Simulation summary

Task: estimate the r2SCAN ΔSCF on r2SCAN+rVV10 geometries result for an F atom (in F2Si; bonded to Si; one of 2 alike) of reacted SiF2 (inserted into a surface Si-O bond) on amorphous SiO2 with a surface OH density of 4.1 nm⁻² (coverage 0.69 per nm²) (remark: its lab check passed, but had no case like this; one small patch, and a learned potential made the glass; the surface is metastable, as it has a lower form; other products may be lower).
Answer: F 1s XPS binding energy referred to the vacuum level of the surface before adsorption and calibrated to a single measured peak 692.34 eV

Task: estimate the HSE06 on r2SCAN geometries result for an O atom (bonded to 1 Ga and 2 Zn; 2.76 Å from the defect) at interstitial H (charge -1; as a hydroxyl; nearest metals Zn at 2.5 Å, Ga at 2.7 Å, Zn at 2.7 Å, In at 2.8 Å and Zn at 2.8 Å) in a-InGaZnO4 (remark: such values missed their lab check; a learned potential made the glass; metals trap two of the electrons, and in HSE06 such forms are almost never as stable as charge +1; includes a lasting rearrangement of the glass).
Answer: NQCC C_Q for ¹⁷O 6.09 MHz

Q: What does HSE06 give for chromium-doped wurtzite AlN (16.7% of cation sites) (stress-free, one quasi-random Al40Cr8N48 cell)?
A: The open-circuit longitudinal sound velocity along the c axis is 9.55 km s⁻¹.

Task: estimate the RPBE//r2SCAN+rVV10 result for the reaction HF(g) → HF(surface, split or whole) on MgO(111) (hydroxylated, initial bridging OH: 13.1 nm⁻², HF adsorbed: 4.4 nm⁻²) (0.92 nm² cell) (remark: not checked against measurements; a rebuilt layer, which a real surface needn't reach).
Answer: average reaction energy from zero to this coverage -1.28 eV and mean ΔE_rxn from 2.2 nm⁻² up to this coverage -1.28 eV